Calculated properties

Calculations on (P3N3Br6)(Br2) (P1) with DFT (r2SCAN) yield a density of 2.80 g/cm³, an energy above competing phases of 56 meV/atom and a cohesive energy of 2.84 eV/atom.

With r²SCAN+rVV10, we obtain for KCu3Cl4 (I-42m) a volume of 21 Å³ per atom.

Calculations on CsNb2O4 (Pmm2) with DFT (r2SCAN) yield a density of 5.62 g/cm³, an energy above competing phases of 17 meV/atom, a cohesive energy of 6.13 eV/atom and a states at Fermi level of 0.30 per eV per atom.

With r²SCAN+D4, we obtain for C5H2NBrCl4 (P1) a density of 2.07 g/cm³ and an energy above competing phases of 223 meV/atom.

With DFT (r2SCAN), we obtain for Ac2CoAlO6 (Fm-3m) a calculated band gap of 1.5 eV.

With r²SCAN+rVV10, we obtain for KOH·2H2O (I4mm) a volume of 9 Å³ per atom.

Calculations on Cs3RbI4 (Im-3m) with hybrid DFT (HSE06) yield a calculated least direct gap of 4.52 eV.

With hybrid DFT (HSE06), we obtain for YAuO2 (R-3m) a volume of 16 Å³ per atom.